Task: estimate the DFT (r2SCAN) result for GaTl2Ge2Si2BO12 (I-4) (temperature: 100).
Answer: max. principal κL (100 K, BTE, r2SCAN) 1.02 W/mK, lattice contribution to the thermal conductivity at 100 K (directional average, single isotope per element, r2SCAN + BTE) 0.97 W/mK, four-phonon scattering rate of heat-carrying phonons normalized to their total rate at 100 K (Boltzmann equation, r2SCAN functional) 11.4 %, phonon mean-free-path at a normalised accumulated thermal conductivity of 0.5 at 100 K (Peierls–Boltzmann equation, r²SCAN) 56.4 nm, lattice thermal conductivity along the a axis at 100 K from the Boltzmann transport equation with r2SCAN 1.02 W/mK and κL along b at 100 K (r2SCAN, phonon BTE) 1.02 W/mK